Computed values

Within HSE06, the (V(Ga) + Mn(Ga)) complex in alpha-GaN (charge +2, spin 5/2, about Cs symmetry, nucleus: Ga with 4 N at 1.93 to 1.94 Å, 4.53 Å from the atom with the most spin, mean of 2 alike) (remark: a state with opposed spins is lower; the ground state is unsure; the isotropic part lacks core polarization) is found to have a smallest-magnitude principal value of the ⁶⁹Ga hyperfine tensor of -20.9 MHz, a middle principal value of A(⁶⁹Ga) by magnitude of -21.1 MHz and a largest-magnitude principal value of the ⁶⁹Ga hyperfine tensor of -21.5 MHz.
Within HSE06, the (Li(Ga) + Al(Ga)) complex in beta-Ga2O3 (charge 0, spin 1, on the Ga site with 4 O at a mean 1.84 Å and the Ga site with 6 O at a mean 2.00 Å, about C1 symmetry, nucleus: Ga with 4 O at 1.81 to 1.90 Å, 4.69 Å from the atom with the most spin) (remark: the isotropic part lacks core polarization) is found to have a smallest-magnitude principal value of the ⁶⁹Ga hyperfine tensor of -38.6 MHz, a middle principal value of A(⁶⁹Ga) by magnitude of -40.1 MHz and a largest-magnitude principal value of the ⁶⁹Ga hyperfine tensor of -41.1 MHz.